First-principles data

Crystal, Case, Functional, Remark, Result
O adlayer on the Ir(100) surface, 1.19 nm² of surface per periodic cell, optB88-vdW//rev-vdW-DF2, -, "mean formation energy per adsorbate (14.3 per nm², against O2(g)) -1.56 eV; mean formation energy per adsorbate (15.9 per nm², against O2(g)) -1.25 eV"
CHC adsorbed on Rh(100), 1.16 nm² of surface per periodic cell, r²SCAN+rVV10//rev-vdW-DF2, -, "mean formation energy per adsorbate (0.9 per nm², against CH4(g) and H2(g)) 1.89 eV; mean formation energy per adsorbate (3.4 per nm², against CH4(g) and H2(g)) 1.92 eV; mean formation energy per adsorbate (5.2 per nm², against CH4(g) and H2(g)) 2.01 eV; mean formation energy per adsorbate (6.9 per nm², against CH4(g) and H2(g)) 2.09 eV; mean formation energy per adsorbate (7.7 per nm², against CH4(g) and H2(g)) 2.40 eV; mean formation energy per adsorbate (8.6 per nm², against CH4(g) and H2(g)) 2.68 eV"
SiCl on Ti5Si3(0001) with mixed Si/Ti termination, 1.44 nm² of surface per periodic cell, r²SCAN+rVV10//rev-vdW-DF2, "not checked against measurements; at best metastable in rev-vdW-DF2; run without spin, with rev-vdW-DF2's change with spin added; the program warned about an electronic state", "mean formation energy per adsorbate (5.6 per nm², against SiH4(g), HCl(g) and H2(g)) -1.55 eV"
an adlayer of RuCp on Al/Ru-terminated RuAl(110), 1.01 nm² cell, RPBE//rev-vdW-DF2, not checked against measurements, "mean formation energy per adsorbate (1.0 per nm², against Ru(s), CH4(g) and H2(g)) 6.06 eV; mean formation energy per adsorbate (2.0 per nm², against Ru(s), CH4(g) and H2(g)) 6.21 eV; mean formation energy per adsorbate (3.0 per nm², against Ru(s), CH4(g) and H2(g)) 6.41 eV; mean formation energy per adsorbate (3.9 per nm², against Ru(s), CH4(g) and H2(g)) 6.69 eV"